{"compound": "Mn2WGe", "space_group": "I4/mmm", "method": "r²SCAN", "avg. Im ε_inter for λ from 800 to 2500 nm": 44}
{"compound": "Sc4RhZn2Ga", "space_group": "R-3m, No. 166", "method": "r²SCAN", "avg. Im ε_inter for λ from 800 to 2500 nm": 30}
{"compound": "MoCo3Al2", "space_group": "P4/mmm", "method": "r²SCAN", "avg. Im ε_inter for λ from 800 to 2500 nm": 33}
{"compound": "Ti4Ta2Ge5", "space_group": "Ibam, No. 72", "method": "r²SCAN", "avg. Im ε_inter for λ from 800 to 2500 nm": 38}
{"compound": "HfZr", "space_group": "Pmma", "method": "r²SCAN", "avg. Im ε_inter for λ from 800 to 2500 nm": 37}
{"compound": "Ba2Pt4CuSb3", "space_group": "P-4m2, No. 115", "method": "r²SCAN", "avg. Im ε_inter for λ from 800 to 2500 nm": 19}
{"compound": "YMgIn", "space_group": "P63/mmc, No. 194", "method": "r²SCAN", "avg. Im ε_inter for λ from 800 to 2500 nm": 24}
{"compound": "Hf3NiPdAuAl3", "space_group": "P-6, No. 174", "method": "r²SCAN", "avg. Im ε_inter for λ from 800 to 2500 nm": 35}